DFT results

Task: estimate the r2SCAN meta-GGA result for RbKO2 (Imm2).
Answer: volume 20.7 Å³ per atom

Task: estimate the vdW-DF3-opt1 result for Ba2Au4ZnGaIn2 (C222) (remark: doubtful: it includes the strain energy of another functional's geometry).
Answer: formation energy -0.54 eV per atom

Q: What does MS0 give for Re2MoS4Se2 (P-6m2) (remark: doubtful: it includes the strain energy of another functional's geometry)?
A: The formation energy is -0.28 eV per atom.

Task: estimate the r2SCAN+D4 result for MgInAlS4 (I-4) (remark: doubtful).
Answer: hole conductivity effective mass (directional harmonic mean) 1.635 m_0